Simulation summary

At the DFT-r2SCAN level, tetragonal intermetallic TiRhGa5 (P4/mmm, No. 123) shows a mean imaginary dielectric constant ε₂ due to interband transitions at wavelengths of 800 to 2500 nm of 23.

At the DFT-r2SCAN level, Mg2NiAu8 (Immm) shows a mean imaginary dielectric constant ε₂ due to interband transitions at wavelengths of 800 to 2500 nm of 50.

At the DFT-r2SCAN level, hexagonal Zr2NiP2 (zirconium nickel phosphide) (P6_3/mmc, No. 194) shows a mean imaginary dielectric constant ε₂ due to interband transitions at wavelengths of 800 to 2500 nm of 36.

According to DFT-r2SCAN, trigonal ScZr3C2 (scandium zirconium carbide) (P-3m1, No. 164) has a mean imaginary dielectric constant ε₂ due to interband transitions at wavelengths of 800 to 2500 nm of 30.

At the DFT-r2SCAN level, monoclinic intermetallic Cu5Au6Zn (P2/m, No. 10) shows a mean imaginary dielectric constant ε₂ due to interband transitions at wavelengths of 800 to 2500 nm of 7.3.

According to DFT-r2SCAN, hexagonal intermetallic Co3Ru (P6_3/mmc, No. 194) has a mean imaginary dielectric constant ε₂ due to interband transitions at wavelengths of 800 to 2500 nm of 53.

At the DFT-r2SCAN level, orthorhombic intermetallic Hf6ZnIn5 (Cmmm, No. 65) shows a mean imaginary dielectric constant ε₂ due to interband transitions at wavelengths of 800 to 2500 nm of 22.

According to DFT-r2SCAN, Sc2TiN3 (I4/mmm) has a mean imaginary dielectric constant ε₂ due to interband transitions at wavelengths of 800 to 2500 nm of 0.78.

According to r2SCAN+rVV10, hexagonal Sc2BiSb (scandium bismuth antimonide) (P6_3/mmc, No. 194) has a mean imaginary dielectric constant ε₂ due to interband transitions at wavelengths of 800 to 2500 nm of 13.

According to DFT-r2SCAN, tetragonal Sc3SnO (scandium tin oxide) (P4/mbm, No. 127) has a mean imaginary dielectric constant ε₂ due to interband transitions at wavelengths of 800 to 2500 nm of 30.

According to DFT-r2SCAN, Ba2PdZnAl6 (R-3m) has a mean imaginary dielectric constant ε₂ due to interband transitions at wavelengths of 800 to 2500 nm of 29.

At the DFT-r2SCAN level, TmPtP (P-6m2) shows a mean imaginary dielectric constant ε₂ due to interband transitions at wavelengths of 800 to 2500 nm of 13.